As-doped TiC(111)/4H-SiC(0001) interface (As on Si site) (incorporated dose: 3.05x10^14 at/cm2) was studied in DFT (r2SCAN) (remark: the reference site may not be converged; a lone dopant may differ; an idealized interface; this method failed its lab check on Si and Ge), where its energy change on moving the dopant from bulk 4H-SiC to the interface equals -2.11 eV.
Within r2SCAN+rVV10, F-43m BeSe(110) on P63/mmc InSe(0001) is found to have an ideal work of separation of 0.22 J/m2, a shortest interatomic distance across the interface of 3.66 angstrom and an interface dipole potential step ΔV of -0.03 eV.
Within r2SCAN+rVV10 with dielectric-dependent hybrid r2SCAN band edges, F-43m AlP(110) on I-42d ZnSnP2(110) (remark: not checked against measurements) is found to have an Ev(AlP) - Ev(ZnSnP₂) of -0.95 eV and an Ec(AlP) - Ec(ZnSnP₂) of -0.19 eV.
Within r2SCAN+rVV10 with HSE06 band edges, tetragonal SrWO₄(001) with a perovskite CaSnO₃(010) overlayer is found to have an Ev(CaSnO₃) - Ev(SrWO₄) of 1.29 eV and an Ec(CaSnO₃) - Ec(SrWO₄) of -0.45 eV.
Within r2SCAN+rVV10, loellingite FeAs₂(010) with a cubic LuRh₂(110) overlayer is found to have a shortest interatomic distance across the interface of 2.36 angstrom and an interface dipole potential step ΔV of -0.83 eV.
Within r2SCAN+rVV10, Cr(110) in contact with cubic perovskite-type KTaO₃(110) is found to have an interfacial separation of 1.28 angstrom.
Within r2SCAN+rVV10, tetragonal Na₂HgO₂(110) with a chalcopyrite CuBS₂(110) overlayer is found to have an ideal work of separation of 0.67 J/m2, a shortest interatomic distance across the interface of 1.40 angstrom and an interface dipole potential step ΔV of 1.72 eV.
Within r2SCAN with HSE06 band edges, the TiIr/Si(100) metal-semiconductor junction (remark: this method failed its lab check) is found to have a φBn of 0.41 eV and a φBp of 0.71 eV.
Within r2SCAN+rVV10, Au(111) in contact with berlinite-type AlPO₄(101̄2) is found to have an interfacial separation of 2.73 angstrom.
cubic CdSe(110) with a rhombohedral NdAlO₃(101̄4) overlayer was studied in r2SCAN+rVV10 with HSE06 band edges (remark: 4f levels left out), where its Ev(NdAlO₃) - Ev(CdSe) equals -2.02 eV and its Ec(NdAlO₃) - Ec(CdSe) equals 2.27 eV.
cubic Ca₃SnO(110) with a cubic Nb₃Al₂C(110) overlayer was studied in r2SCAN+rVV10 (remark: this method failed a lab check: work of separation), where its ideal work of separation equals 1.68 J/m2.
Pt7Cu on Si(111) was studied in DFT (r2SCAN), where its interfacial energy equals -3.80 J/m2.